Computed values

According to r²SCAN+rVV10 with HSE06 band edges, C-type Lu2Si2O7(010) with a cubic HfC(100) overlayer, lattice match 2 (remark: this method failed a lab check: a barrier's change between two metals on one substrate) has an n-SBH of 2.78 eV and a p-SBH of 3.94 eV. At the r²SCAN+rVV10 with HSE06 band edges level, rhombohedral TiNb3O6(10-11) with a face-centered cubic Rh(110) overlayer (remark: this method failed a lab check: a barrier's change between two metals on one substrate) shows an n-SBH of 0.906 eV and a p-SBH of 0.443 eV. According to r²SCAN+rVV10, an orthorhombic FeAl6(100)/cubic RuTe2(110) junction (remark: this method failed a lab check: work of separation) has an interface separation energy of 1.81 J/m2. According to r²SCAN+rVV10 with HSE06 band edges, wolframite-type InNbO4(110) with a tetragonal Hf3Ge2(110) overlayer (remark: this method failed a lab check: a barrier's change between two metals on one substrate) has an n-SBH of 0.469 eV and a p-SBH of 4.40 eV. At the r²SCAN+rVV10 with HSE06 band edges level, Fm-3m Pt(111) on Fd-3m MgAl2O4(111), fit 3 (remark: this method failed a lab check: a barrier's change between two metals on one substrate) shows an n-SBH of 3.83 eV and a p-SBH of 3.44 eV. According to r²SCAN+rVV10 with HSE06 band edges, I-42m Zr3GeO8(001) on Pca21 ZrO2(100) has a valence band lineup (Zr3GeO8 measured from ZrO2) of -0.327 eV and a conduction band lineup (Zr3GeO8 measured from ZrO2) of -0.112 eV. According to HSE06+SOC, the Si1−xGex (x = 0.03125)/Si1−xGex (x = 0.9375) interface on a (110) Si substrate has a conduction band lineup (Si0.0625Ge0.9375 measured from Si0.96875Ge0.03125) of 0.133 eV, a valence band lineup (Si0.96875Ge0.03125 measured from Si0.0625Ge0.9375) of -0.971 eV, a calculated Eg(Si0.96875Ge0.03125) of 1.09 eV and a calculated Eg(Si0.0625Ge0.9375) of 0.257 eV. At the r²SCAN+rVV10 with HSE06 band edges level, tetragonal Cs2HgO2(110) with an α-Co2Si(001) overlayer (remark: this method failed a lab check: a barrier's change between two metals on one substrate) shows an n-SBH of 0.594 eV and a p-SBH of 2.81 eV. According to a dielectric-dependent hybrid+SOC, the β-Al0.75In0.5Ga0.75O3/β-Ga2O3 interface on a (001) β-Al0.5Ga1.5O3 substrate (remark: this method failed a lab check: barrier for holes) has a valence band lineup (β-Al0.75In0.5Ga0.75O3 measured from β-Ga2O3) of 0.154 eV. At the r²SCAN+rVV10 level, a tetragonal ZrH2(101)/hexagonal close-packed Os(0001) junction, lattice match 3 shows an interface separation energy of 3.69 J/m2, a d_min (film–substrate) of 1.82 Å and a Φ(ZrH2) − Φ(Os) of -1.63 eV. At the r²SCAN+rVV10 level, I4/mmm Ba3In2O6(001) on Ibam Ba2ZnAs2(010) shows an interface separation energy of 0.687 J/m2, a d_min (film–substrate) of 2.58 Å and an interfacial dipole energy of 0.0994 eV. At the r²SCAN+rVV10 level, a cubic LaZn(100)/defect chalcopyrite ZnIn2Te4(100) junction shows a d_min (film–substrate) of 2.70 Å and an interfacial dipole energy of -1.89 eV. At the r²SCAN+rVV10 level, Cr(110)/CaSnO3(001) shows a vertical distance across the interface of 1.24 Å. According to r²SCAN, AlxB1−xN (x = 0.9) in contact with GaN (remark: a learned potential made the glass) has a dielectric film density of 2.80 g/cm^3 and an ε∞ of the gate dielectric of 4.14. According to r²SCAN+rVV10 with HSE06 band edges, P63/mmc Hf(10-10) on P21/c Ba2TiO4(010) (remark: this method failed a lab check: a barrier's change between two metals on one substrate) has an n-SBH of 1.05 eV and a p-SBH of 4.72 eV. At the HSE06 with r²SCAN's spin-orbit shift level, a vertical Mg(OH)2/SiH heterostructure of monolayers shows a calculated Eg(SiH) of 2.91 eV and a calculated Eg(Mg(OH)2) of 4.69 eV. At the r²SCAN+rVV10 level, a hexagonal MnSb(10-10)/orthorhombic BiInO3(100) junction (remark: this method failed a lab check: work of separation) shows an interface separation energy of 1.40 J/m2. At the r²SCAN+rVV10 with HSE06 band edges level, cubic HgF2(100) grown on layered perovskite Ca3Ti2O7(100) shows a valence band lineup (HgF2 measured from Ca3Ti2O7) of 0.324 eV and a conduction band lineup (HgF2 measured from Ca3Ti2O7) of -1.22 eV. According to r²SCAN+rVV10, F-43m CdTe(111)B on R3m MoS2(0001) has an interface separation energy of 0.333 J/m2, a d_min (film–substrate) of 2.99 Å and an interfacial dipole energy of 0.219 eV. According to r²SCAN+rVV10, WSSe on MoTeS has an interlayer binding energy of 18.0 meV Å⁻², a d_interlayer of 3.44 Å and an interface dipole potential step of -0.122 eV. According to HSE06+SOC, In0.75Al0.25As0.3125P0.125Sb0.5625/Zn0.3125Mg0.6875Te on In0.75Al0.25As0.3125P0.125Sb0.5625(110) has a valence band lineup (In0.75Al0.25As0.3125P0.125Sb0.5625 measured from Zn0.3125Mg0.6875Te) of 0.878 eV, a calculated Eg(In0.75Al0.25As0.3125P0.125Sb0.5625) of 0.552 eV and a calculated Eg(Zn0.3125Mg0.6875Te) of 2.54 eV. According to r²SCAN+rVV10 with HSE06 band edges, cubic Cu3NbS4(100) with a fcc Cu(100) overlayer (remark: this method failed a lab check: a barrier's change between two metals on one substrate) has an n-SBH of 0.736 eV and a p-SBH of 1.84 eV. At the r²SCAN+rVV10 with HSE06 band edges level, a vertical MoxW1−xTe2 (x = 0.75)/PtSeTe heterostructure of monolayers (remark: this method failed a lab check: barrier for holes) shows a valence band lineup (PtSeTe measured from Mo0.75W0.25Te2) of 0.226 eV. According to r²SCAN+rVV10 with HSE06 band edges, tetragonal Sr2ZnN2(001) grown on kesterite-type Cu2ZnSnS4(100) has a valence band lineup (Sr2ZnN2 measured from Cu2ZnSnS4) of 0.268 eV and a conduction band lineup (Sr2ZnN2 measured from Cu2ZnSnS4) of 0.559 eV.